Calculated properties

LaVMnB6 (Imm2) by r2SCAN => theoretical density 5.79 g/cm^3, energy relative to competing phases 48 meV per atom, energy of cohesion 6.03 eV atom⁻¹, electronic density of states at the Fermi level N(EF) 0.24 per eV per atom
BiNbO4 (P-1) by r2SCAN => theoretical density 7.36 g/cm^3, energy relative to competing phases 8 meV per atom, energy of cohesion 5.64 eV atom⁻¹ [lab value: BiNbO4 (phase not stated): density 7.297 g/cm³ (from XRD lattice parameters)]
SrTaSO7 (P-1, no. 2) by r2SCAN => theoretical density 4.73 g/cm^3, energy relative to competing phases 65 meV per atom, energy of cohesion 5.73 eV atom⁻¹
AcPtBi (P63/mmc, no. 194) by r2SCAN => theoretical density 12.17 g/cm^3, energy relative to competing phases 8 meV per atom, energy of cohesion 4.89 eV atom⁻¹, electronic density of states at the Fermi level N(EF) 0.16 per eV per atom
CaCSbF (Immm) by r2SCAN => theoretical density 4.08 g/cm^3, energy relative to competing phases 537 meV per atom, energy of cohesion 4.61 eV atom⁻¹
Mo2Se5 (P1, no. 1) by r2SCAN+rVV10 => theoretical density 6.30 g/cm^3, energy relative to competing phases 13 meV per atom, energy of cohesion 4.28 eV atom⁻¹
Sr2SnWO6 (R-3, no. 148) by r2SCAN+rVV10 => theoretical density 6.90 g/cm^3, energy relative to competing phases 45 meV per atom, energy of cohesion 5.97 eV atom⁻¹, electronic density of states at the Fermi level N(EF) 0.01 per eV per atom
Sc6Ru8Ir8Si7 (Fm-3m, no. 225) by r2SCAN => theoretical density 10.72 g/cm^3, energy relative to competing phases 104 meV per atom, energy of cohesion 6.41 eV atom⁻¹, electronic density of states at the Fermi level N(EF) 0.59 per eV per atom
Tb2MgS4 (Pca21) by r2SCAN => theoretical density 5.10 g/cm^3, energy relative to competing phases 18 meV per atom [lab value: Tb2MgS4 (MnY2S4 type): density 5.15 g/cm³ (X-ray)]
Ge2C (Cmmm, no. 65), NM calculation by r2SCAN => theoretical density 4.58 g/cm^3, energy of cohesion 5.04 eV atom⁻¹
CdBeSe2 (I-42d) by r2SCAN+rVV10 => theoretical density 5.30 g/cm^3, energy relative to competing phases 23 meV per atom, energy of cohesion 3.47 eV atom⁻¹
Ni2Pd11InTe4 (P4/mmm, no. 123) by PBEsol => theoretical density 10.01 g/cm^3, energy relative to competing phases 41 meV per atom, electronic density of states at the Fermi level N(EF) 0.59 per eV per atom
Sn2O4Se (P21, no. 4) by r2SCAN+rVV10 => theoretical density 6.12 g/cm^3, energy relative to competing phases 106 meV per atom, energy of cohesion 4.57 eV atom⁻¹
RhOSe (P-3m1, no. 164) by r2SCAN+rVV10 => theoretical density 6.69 g/cm^3, energy relative to competing phases 313 meV per atom, energy of cohesion 4.24 eV atom⁻¹, electronic density of states at the Fermi level N(EF) 0.05 per eV per atom
WRuIr2Pt (C2/m, no. 12) by r2SCAN => theoretical density 19.82 g/cm^3, energy relative to competing phases 21 meV per atom, energy of cohesion 7.12 eV atom⁻¹, electronic density of states at the Fermi level N(EF) 0.63 per eV per atom
BiNiO3 (R3, no. 146) by r2SCAN+U => theoretical density 8.52 g/cm^3, energy relative to competing phases 37 meV per atom
beta-WSi2 by r2SCAN => theoretical density 9.96 g/cm^3, energy relative to competing phases 72 meV per atom, energy of cohesion 6.01 eV atom⁻¹ [lab value: density 10.12 g/cm³ (CrSi2 type (C40), X-ray density)]
Cu2Se3 (P3m1) by r2SCAN+rVV10 => theoretical density 6.03 g/cm^3, energy relative to competing phases 26 meV per atom, energy of cohesion 3.41 eV atom⁻¹, electronic density of states at the Fermi level N(EF) 0.59 per eV per atom
CuPt3CrS5 (P1, no. 1) by r2SCAN+rVV10 => theoretical density 8.15 g/cm^3, energy relative to competing phases 26 meV per atom, energy of cohesion 4.77 eV atom⁻¹, electronic density of states at the Fermi level N(EF) 0.09 per eV per atom
Ni10Re2O17 (P-3) by r2SCAN+U => theoretical density 6.15 g/cm^3, energy relative to competing phases 72 meV per atom
Pt3C (P21/m, no. 11) by r2SCAN => theoretical density 17.87 g/cm^3, energy relative to competing phases 69 meV per atom, energy of cohesion 6.09 eV atom⁻¹, electronic density of states at the Fermi level N(EF) 1.28 per eV per atom
Cr2SnO5 (C2/c) by r2SCAN+U+rVV10 => theoretical density 6.02 g/cm^3, energy relative to competing phases 35 meV per atom
Ga(CO3)F (I4/m) by r2SCAN+rVV10 => theoretical density 3.21 g/cm^3, energy relative to competing phases 18 meV per atom, energy of cohesion 5.29 eV atom⁻¹
VNi5Si3 (Pnma, no. 62) by r2SCAN => theoretical density 6.87 g/cm^3, energy relative to competing phases 65 meV per atom, energy of cohesion 5.15 eV atom⁻¹, electronic density of states at the Fermi level N(EF) 0.48 per eV per atom